Calculated properties

WC (space group P-6m2), free-standing 0.71 nm thick (0001) film, 5 atomic layers, both faces W-terminated, with 6.8 O atoms/nm² adsorbed in an ordered layer on the top face, 300 K, current along [1-100]; PBEsol + non-self-consistent spin-orbit coupling on rescaled r2SCAN geometries (remark: not checked against measurements); ballistic Landauer conductance per width 4.62 G₀/nm; ballistic conductance per unit cross-sectional area 0.507 ×10¹⁵ S/m²; ballistic G/A as a fraction of the bulk value 1.70; σ/σ_bulk (same constant τ) 1.52; ballistic conductance normalised by that of the bare film for the same transport direction 0.753
tantalum silicide (Ta2Si) (space group I4/mcm, no. 140), freestanding 0.29 nm (110) film, 3 atomic layers, both faces Ta-terminated and cut 0.75 Å above the next Si layer, 300 K, current along [1-1-1]; PBEsol + non-self-consistent spin-orbit coupling on rescaled r2SCAN geometries (remark: not checked against measurements; the relaxation wasn't fully converged; functionals differ widely on its moments); Sharvin conductance per width GSh/W at a Fermi-level offset of -0.2 eV 4.67 G₀/nm; Sharvin conductance per width GSh/W at a Fermi-level offset of -0.1 eV 4.67 G₀/nm; Sharvin conductance per width GSh/W at a Fermi-level offset of +0.1 eV 3.14 G₀/nm; Sharvin conductance per width GSh/W at a Fermi-level offset of +0.2 eV 2.35 G₀/nm
Rh (space group Fm-3m), free-standing 2.96 nm thick (110) film, 22 atomic layers, 300 K, current along [001]; r²SCAN (remark: not checked against measurements; magnetic here, unlike the bulk, perhaps spuriously; functionals differ widely on its moments); Sharvin conductance per width GSh/W at a Fermi-level offset of -0.2 eV 57.0 G₀/nm; Sharvin conductance per width GSh/W at a Fermi-level offset of -0.1 eV 58.5 G₀/nm; Sharvin conductance per width GSh/W at a Fermi-level offset of +0.1 eV 60.2 G₀/nm; Sharvin conductance per width GSh/W at a Fermi-level offset of +0.2 eV 61.7 G₀/nm
Al-Zr compound Al3Zr (space group I4/mmm, no. 139), freestanding 1.94 nm (001) film, D023 structure, 13 atomic layers, both faces Al-terminated and cut 2.14 Å above the next Al/Zr layer, 300 K, current along [010]; PBEsol on rescaled r2SCAN geometries (remark: not checked against measurements); Sharvin conductance per width GSh/W at a Fermi-level offset of -0.2 eV 9.88 G₀/nm; Sharvin conductance per width GSh/W at a Fermi-level offset of -0.1 eV 11.5 G₀/nm; Sharvin conductance per width GSh/W at a Fermi-level offset of +0.1 eV 13.6 G₀/nm; Sharvin conductance per width GSh/W at a Fermi-level offset of +0.2 eV 13.5 G₀/nm
Pd2Al3 (space group P-3m1), free-standing 1.05 nm thick (11-20) film, 5 atomic layers, 300 K, current along [1-100]; RPBE on rescaled r2SCAN geometries (remark: not checked against measurements); ballistic Landauer conductance per width 6.55 G₀/nm; ballistic conductance per unit cross-sectional area 0.475 ×10¹⁵ S/m²; ballistic G/A as a fraction of the bulk value 0.848; σ/σ_bulk (same constant τ) 0.519
OsSi (space group Pm-3m), free-standing 1.25 nm thick (110) film, 6 atomic layers, 300 K, current along [1-10]; PBEsol + non-self-consistent spin-orbit coupling on rescaled r2SCAN geometries (remark: not checked against measurements); Sharvin conductance per width GSh/W at a Fermi-level offset of -0.2 eV 8.74 G₀/nm; Sharvin conductance per width GSh/W at a Fermi-level offset of -0.1 eV 7.68 G₀/nm; Sharvin conductance per width GSh/W at a Fermi-level offset of +0.1 eV 6.17 G₀/nm; Sharvin conductance per width GSh/W at a Fermi-level offset of +0.2 eV 4.71 G₀/nm
tantalum silicide (TaSi2) (space group P6222, no. 180), freestanding 0.87 nm (0001) film, 4 atomic layers, 300 K, current along [11-20]; RPBE on rescaled r2SCAN geometries (remark: not checked against measurements); Sharvin conductance per width GSh/W at a Fermi-level offset of -0.2 eV 6.67 G₀/nm; Sharvin conductance per width GSh/W at a Fermi-level offset of -0.1 eV 6.59 G₀/nm; Sharvin conductance per width GSh/W at a Fermi-level offset of +0.1 eV 6.84 G₀/nm; Sharvin conductance per width GSh/W at a Fermi-level offset of +0.2 eV 6.86 G₀/nm
Pt-Al compound PtAl (space group P213, no. 198), freestanding 0.73 nm (100) film, 6 atomic layers, both faces Al/Pt-terminated and cut 0.92 Å above the next Al/Pt layer, with 4.2 F atoms/nm² adsorbed in an ordered layer on the top face, 300 K, current along the more conductive in-plane <100> axis; PBEsol on rescaled r2SCAN geometries (remark: not checked against measurements); ballistic Landauer conductance per width 3.62 G₀/nm; ballistic conductance per unit cross-sectional area 0.384 ×10¹⁵ S/m²; ballistic G/A as a fraction of the bulk value 1.84; σ/σ_bulk (same constant τ) 1.80; ballistic conductance normalised by that of the bare film for the same transport direction 0.785
hafnium silicide (HfSi2) (space group Cmcm, no. 63), freestanding 3.16 nm (010) film, 21 atomic layers, both faces Si-terminated and cut 2.10 Å above the next Hf layer, 300 K, current along [100]; r²SCAN (remark: not checked against measurements); ballistic Landauer conductance per width 14.6 G₀/nm; ballistic conductance per unit cross-sectional area 0.359 ×10¹⁵ S/m²; ballistic G/A as a fraction of the bulk value 0.982; σ/σ_bulk (same constant τ) 0.852
PdSi (space group Pnma), free-standing 0.56 nm thick (100) film, 8 atomic layers, both faces Si-terminated and cut 0.97 Å above the next Pd layer, 300 K, current along [001]; RPBE on rescaled r2SCAN geometries (remark: not checked against measurements); Sharvin conductance per width GSh/W at a Fermi-level offset of -0.2 eV 3.69 G₀/nm; Sharvin conductance per width GSh/W at a Fermi-level offset of -0.1 eV 3.32 G₀/nm; Sharvin conductance per width GSh/W at a Fermi-level offset of +0.1 eV 2.78 G₀/nm; Sharvin conductance per width GSh/W at a Fermi-level offset of +0.2 eV 3.01 G₀/nm
Al3Ir (space group P63/mmc), free-standing 1.2 nm thick (10-10) film, 10 atomic layers, both faces Al-terminated, 300 K, current along [1-210]; PBEsol + non-self-consistent spin-orbit coupling on rescaled r2SCAN geometries (remark: not checked against measurements; partly reconstructed from the ideal cut); Sharvin conductance per width GSh/W at a Fermi-level offset of -0.2 eV 5.17 G₀/nm; Sharvin conductance per width GSh/W at a Fermi-level offset of -0.1 eV 5.10 G₀/nm; Sharvin conductance per width GSh/W at a Fermi-level offset of +0.1 eV 5.25 G₀/nm; Sharvin conductance per width GSh/W at a Fermi-level offset of +0.2 eV 5.29 G₀/nm
cobalt silicide (CoSi) (space group P213, no. 198), freestanding 1.1 nm (100) film, 20 atomic layers, both faces Co/Si-terminated and cut 0.87 Å above the next Co/Si layer, with 5.2 N atoms/nm² adsorbed in an ordered layer on the top face, 300 K, current along the less conductive in-plane <100> axis; r²SCAN (remark: not checked against measurements; magnetic here, unlike the bulk, perhaps spuriously; functionals differ widely on its moments; the adsorbed layer is unstable against desorbing as molecules); Sharvin conductance per width GSh/W at a Fermi-level offset of -0.2 eV 3.33 G₀/nm; Sharvin conductance per width GSh/W at a Fermi-level offset of -0.1 eV 2.41 G₀/nm; Sharvin conductance per width GSh/W at a Fermi-level offset of +0.1 eV 2.99 G₀/nm; Sharvin conductance per width GSh/W at a Fermi-level offset of +0.2 eV 2.80 G₀/nm
Cu-Al compound CuAl2 (space group I4/mcm, no. 140), freestanding 0.99 nm (110) film, 9 atomic layers, both faces Al-terminated and cut 1.35 Å above the next Al layer, with 4.9 Cl atoms/nm² adsorbed in an ordered layer on the top face, 300 K, current along [001]; PBEsol on rescaled r2SCAN geometries (remark: not checked against measurements); ballistic Landauer conductance per width 7.26 G₀/nm; ballistic conductance per unit cross-sectional area 0.568 ×10¹⁵ S/m²; ballistic G/A as a fraction of the bulk value 0.496; σ/σ_bulk (same constant τ) 0.289; ballistic conductance normalised by that of the bare film for the same transport direction 0.613
MoP (space group P-6m2), free-standing 3.02 nm thick (0001) film, 19 atomic layers, both faces Mo-terminated, with 5.5 F atoms/nm² adsorbed in an ordered layer on the top face, 300 K, current along [11-20]; PBEsol on rescaled r2SCAN geometries (remark: not checked against measurements); Sharvin conductance per width GSh/W at a Fermi-level offset of -0.2 eV 21.7 G₀/nm; Sharvin conductance per width GSh/W at a Fermi-level offset of -0.1 eV 22.0 G₀/nm; Sharvin conductance per width GSh/W at a Fermi-level offset of +0.1 eV 21.2 G₀/nm; Sharvin conductance per width GSh/W at a Fermi-level offset of +0.2 eV 20.5 G₀/nm
tantalum nitride (Ta2N) (space group P-3m1, no. 164), freestanding 1.78 nm (10-10) film, 20 atomic layers, both faces Ta-terminated and cut 0.89 Å above the next Ta layer, 300 K, current along [0001]; PBEsol on rescaled r2SCAN geometries (remark: not checked against measurements; functionals differ widely on its moments); ballistic Landauer conductance per width 15.6 G₀/nm; ballistic conductance per unit cross-sectional area 0.683 ×10¹⁵ S/m²; ballistic G/A as a fraction of the bulk value 0.750; σ/σ_bulk (same constant τ) 0.417
Cu-Al compound Cu3Al (space group Pmmn, no. 59), freestanding 0.84 nm (100) film, with the a axis shorter than b, 4 atomic layers, 300 K, current along [010]; PBEsol on rescaled r2SCAN geometries (remark: not checked against measurements); ballistic Landauer conductance per width 9.85 G₀/nm; ballistic conductance per unit cross-sectional area 0.913 ×10¹⁵ S/m²; ballistic G/A as a fraction of the bulk value 0.951; σ/σ_bulk (same constant τ) 0.886